1. Nb4CoP (niobium cobalt phosphide) in P4/mcc: DFT (r2SCAN) unscreened plasma energy of free electrons 2.45 eV, least unscreened plasma energy over polarisations 2.29 eV, lowest plasmon 20.38 eV, sunlight absorbed by an opaque piece 39 %, daylight through a 10 nm film 12 %, width of hyperbolic range 0.00 eV
2. MgAg6Al6 in P6/mmm: DFT (r2SCAN) unscreened plasma energy of free electrons 4.90 eV, least unscreened plasma energy over polarisations 4.80 eV, lowest plasmon 11.89 eV, plasmonic quality −ε1/ε2 at 633 nm 0.63, sunlight absorbed by an opaque piece 28 %, daylight through a 10 nm film 16 %
3. ErAlGe (erbium aluminum germanide) in Cmcm: DFT (r2SCAN) unscreened plasma energy of free electrons 4.32 eV, least unscreened plasma energy over polarisations 3.48 eV, lowest plasmon 15.82 eV, sunlight absorbed by an opaque piece 45 %, daylight through a 10 nm film 21 %, width of hyperbolic range 0.00 eV
4. TiTa2V2B6 (titanium tantalum vanadium boride) in Cmmm: DFT (r2SCAN) unscreened plasma energy of free electrons 3.85 eV, least unscreened plasma energy over polarisations 3.60 eV, lowest plasmon 23.27 eV, sunlight absorbed by an opaque piece 43 %, daylight through a 10 nm film 25 %, width of hyperbolic range 0.00 eV
5. Ni7SnSb2 in I4/mmm: DFT (r2SCAN) unscreened plasma energy of free electrons 3.71 eV, least unscreened plasma energy over polarisations 3.42 eV, lowest plasmon 16.63 eV, plasmonic quality −ε1/ε2 at 633 nm 0.69, sunlight absorbed by an opaque piece 36 %, daylight through a 10 nm film 33 %
6. Co-Ni compound CoNi3 in I4/mmm: DFT (r2SCAN) unscreened plasma energy of free electrons 6.86 eV, least unscreened plasma energy over polarisations 6.53 eV, lowest plasmon 11.62 eV, plasmonic quality −ε1/ε2 at 633 nm 0.45, sunlight absorbed by an opaque piece 28 %, daylight through a 10 nm film 17 %
7. CaRh2PdB (calcium rhodium palladium boride) in P4/mmm: DFT (r2SCAN) unscreened plasma energy of free electrons 3.78 eV, least unscreened plasma energy over polarisations 3.61 eV, lowest plasmon 13.53 eV, sunlight absorbed by an opaque piece 44 %, daylight through a 10 nm film 19 %, width of hyperbolic range 0.00 eV
8. Pd-Ag-Au compound PdAgAu2 in P4/mmm: DFT (r2SCAN) unscreened plasma energy of free electrons 7.04 eV, least unscreened plasma energy over polarisations 6.58 eV, lowest plasmon 21.64 eV, plasmonic quality −ε1/ε2 at 633 nm 0.61, sunlight absorbed by an opaque piece 34 %, daylight through a 10 nm film 35 %